{"compound": "Hf1 O2", "system": "thin (001)-oriented layer, roughly 8 Å in thickness, outermost Hf sites occupied by Ge", "method": "DFT-PBEsol", "electron affinity [eV]": 4.47}
{"compound": "Li2InAlSe4", "space_group": "I-4", "system": "Hg substituting for Al, 1 in 4", "method": "DFT-PBEsol", "remark": "doubtful", "net spin moment of the cell [μB]": 0.384, "largest spin moment on one atom [μB]": 0.034}
{"compound": "Br1 Cl4 Cs2 I1 Ti1", "space_group": "I4mm, #107", "method": "DFT (LDA)", "formation energy [eV/atom]": -1.95}
{"compound": "C1 Mo1 Ti1 (100)", "space_group": "I-4m2, #119", "system": "thickness t = 8.5 Å", "method": "DFT-PBE", "density of states within about 0.2 eV of the Fermi level [states/eV per atom]": 0.814}
{"compound": "3R-NbSe2", "method": "DFT-PBEsol", "density of states within about 0.2 eV of the Fermi level [states/eV per atom]": 0.865, "mean Fermi velocity [10⁵ m/s]": 2.644}
{"compound": "famatinite Cu3SbS4", "method": "DFT-r2SCAN", "lattice constant a [Å]": 5.372, "lattice constant c [Å]": 10.73, "experiment": "a = 5.385, c = 10.754 Å (famatinite, 300 K)"}
{"compound": "Hg1 Pb1 Te2", "space_group": "R3m, #160", "system": "two-dimensional crystal, 3 monolayers", "method": "HSE06@PBE", "calculated smallest direct gap [eV]": 0.786}
{"compound": "As2 Be2 Mg1 (11-20)", "space_group": "P-3m1, #164", "system": "thickness t = 15.1 Å", "method": "DFT-PBEsol", "ionization energy [eV]": 4.45}
{"compound": "C2 Si1 Ti1", "space_group": "P3m1, #156", "system": "Sc-on-Ti substitution (site 1 of 3), on 1 of 9 sublattice sites", "method": "DFT-PBEsol", "lattice constant a [Å]": 3.187, "lattice constant c [Å]": 15.97, "mean distance from the doped site to its 4 nearest neighbours [Å]": 2.158, "change in volume per atom [%]": 1.091}
{"compound": "ordered CdI1.5Cl0.5", "space_group": "R-3m, #166", "system": "neutral missing Cd atom (next to 2 Cl and 4 I), 24-atom simulation cell, with respect to the elemental phases", "method": "r2SCAN+D3(BJ)", "formation energy [eV]": 3.98}
{"compound": "Al2 Ga1 In1 O6", "space_group": "Cm, #8", "system": "Pb-on-In substitution, on 1 of 4 sublattice sites", "method": "PET-OMat-S (machine-learned potential)", "substitution energy [eV]": 2.84}
{"compound": "rock-salt NaF", "space_group": "Fm-3m", "method": "DFT-PBE", "static dielectric constant": 5.4, "experiment": "static permittivity = 4.9 (NaCl type)"}
{"compound": "SnPtS3Se", "space_group": "Pm", "system": "sheet, 1 layer", "method": "GLLB-SC", "hole mass (harmonic mean over directions) [m_e]": 0.567}
{"compound": "Ge1 Mn3 (111)", "space_group": "Pm-3m, #221", "system": "thickness t = 4.1 Å", "method": "DFT-PBEsol", "net magnetic moment [μB/atom]": 0.66}
{"compound": "GeSb2Se2Te2", "space_group": "R-3m", "method": "DFT-PBEsol", "volume [Å³/atom]": 26.3}
{"compound": "rock salt MgSe", "space_group": "Fm-3m, #225", "method": "DFT-PBE", "static dielectric constant": 19.3}